Computed values

formula, functional, shortest bond from adsorbate Si to surface Ta [Å], shortest bond from adsorbate Br to surface Ta [Å], longest Br-Si bond length within the adsorbate [Å]
SiBr3 adsorbed on Si-terminated TaSi2(10-12), rev-vdW-DF2, 2.57, 2.96, 2.45